Calculated properties

bare Mo(110) surface, surface Mo atom (bonded to H and 10 Mo; level with the adsorbate-free surface's top heavy atom) beside reacted AlHMe2 (split into CH3Al (on Mo), H (on Mo) and CH3 (on Mo)), areal coverage of 0.89 per square nanometer / RPBE ΔSCF on r2SCAN+rVV10 geometries (remark: its lab check passed, but had no case like this; other products may be lower) / core-level Mo 3d5/2 binding energy (from the Fermi level, calibrated to one measured line) 227.73 eV / core-level Mo 3d5/2 binding-energy shift (relative to the substrate's own line) -0.17 eV